Simulation summary

* c-CCHCH(O)CHCHCH/Mo(110): rev-vdW-DF2 (remark: some starts fell apart, so it may be short-lived) shortest O–Mo bond length between adsorbate and surface 2.10 Å, shortest C–Mo bond length between adsorbate and surface 2.17 Å, O-C bond length of the adsorbed species 1.50 Å, longest C–C bond in the adsorbed species 1.52 Å